C14 ScFe2 (space group P63/mmc); r2SCAN meta-GGA; average formation energy E$_{f}$ for a vacancy set: 2.41 eV
Sc$_{4}$FeAl$_{3}$ (space group Im-3m); r2SCAN meta-GGA; average formation energy E$_{f}$ for a vacancy set: 1.40 eV
fcc Cu; r2SCAN meta-GGA; average formation energy E$_{f}$ for a vacancy set: 1.16 eV
UFeSi (space group Pnma); r2SCAN meta-GGA; average formation energy E$_{f}$ for a vacancy set: 1.85 eV
Nd$_{5}$Bi$_{3}$ (space group P6$_{3}$/mcm); r2SCAN meta-GGA; average formation energy E$_{f}$ for a vacancy set: 1.34 eV
Fe$_{3}$Pt$_{2}$ (space group I4/mmm); r2SCAN meta-GGA; average formation energy E$_{f}$ for a vacancy set: 1.44 eV
ReMnIr6 (space group P-6m2); r2SCAN meta-GGA; average formation energy E$_{f}$ for a vacancy set: 2.02 eV
CaNi3Al2 (space group P6/mmm); r2SCAN+rVV10; average formation energy E$_{f}$ for a vacancy set: 1.77 eV
Sc2Fe3Al (space group P63/mmc); r2SCAN meta-GGA; average formation energy E$_{f}$ for a vacancy set: 2.46 eV
Mn$_{3}$Al$_{2}$Ge (space group P4/mmm); r2SCAN meta-GGA; average formation energy E$_{f}$ for a vacancy set: 0.79 eV
Hf$_{5}$MoSi$_{4}$ (space group P4/m); r2SCAN meta-GGA; average formation energy E$_{f}$ for a vacancy set: 2.62 eV
Sc$_{6}$MgRu$_{5}$ (space group Immm); r2SCAN meta-GGA; average formation energy E$_{f}$ for a vacancy set: 1.12 eV
Heusler Co$_{2}$MnSn; r2SCAN meta-GGA; average formation energy E$_{f}$ for a vacancy set: 0.74 eV
LiCu (space group Fd-3m); r2SCAN meta-GGA; average formation energy E$_{f}$ for a vacancy set: 0.51 eV
CoNi12Ge3 (space group P4/mmm); DFT-LDA; average formation energy E$_{f}$ for a vacancy set: 1.26 eV
BaPd$_{3}$Ag$_{2}$ (space group P6/mmm); r2SCAN meta-GGA; average formation energy E$_{f}$ for a vacancy set: 1.23 eV
Y$_{3}$Cu$_{4}$Si$_{4}$ (space group Immm); r2SCAN meta-GGA; average formation energy E$_{f}$ for a vacancy set: 1.95 eV
D019 Fe$_{3}$Sn; r2SCAN meta-GGA; average formation energy E$_{f}$ for a vacancy set: 1.13 eV
Fe$_{5}$Co$_{6}$Al (space group Immm); r2SCAN meta-GGA; average formation energy E$_{f}$ for a vacancy set: 1.92 eV
MnSn (space group P6/mmm); r2SCAN meta-GGA; average formation energy E$_{f}$ for a vacancy set: 1.29 eV
U$_{2}$Co$_{3}$Al$_{9}$ (space group Cmcm); r2SCAN meta-GGA; average formation energy E$_{f}$ for a vacancy set: 1.80 eV
Mn$_{6}$Co$_{5}$Ge (space group Cmmm); r2SCAN meta-GGA; average formation energy E$_{f}$ for a vacancy set: 1.55 eV
Co$_{7}$Ge (space group Pmm2); r2SCAN meta-GGA; average formation energy E$_{f}$ for a vacancy set: 1.34 eV
Fe$_{3}$Al$_{2}$Si$_{4}$ (space group Cmcm); r2SCAN meta-GGA; average formation energy E$_{f}$ for a vacancy set: 1.32 eV
Zr$_{4}$CuO$_{2}$ (space group Cmcm); r2SCAN meta-GGA; average formation energy E$_{f}$ for a vacancy set: 0.97 eV
MnCoGa (space group P-3m1); r2SCAN meta-GGA; average formation energy E$_{f}$ for a vacancy set: 0.68 eV
Li$_{4}$Ba$_{3}$Bi$_{4}$ (space group Immm); r2SCAN+rVV10; average formation energy E$_{f}$ for a vacancy set: 1.18 eV
Fe$_{3}$Pd$_{4}$ (space group I4/mmm); r2SCAN meta-GGA; average formation energy E$_{f}$ for a vacancy set: 1.29 eV
Ti$_{2}$AlGe$_{3}$ (space group Amm2); r2SCAN meta-GGA; average formation energy E$_{f}$ for a vacancy set: 1.47 eV
La$_{3}$Cu$_{4}$ (space group Cmcm); r2SCAN meta-GGA; average formation energy E$_{f}$ for a vacancy set: 0.87 eV
TbZnGe (space group P6$_{3}$/mmc); r2SCAN meta-GGA; average formation energy E$_{f}$ for a vacancy set: 1.59 eV
D023 MnPd$_{3}$ (space group I4/mmm); r2SCAN meta-GGA; average formation energy E$_{f}$ for a vacancy set: 1.40 eV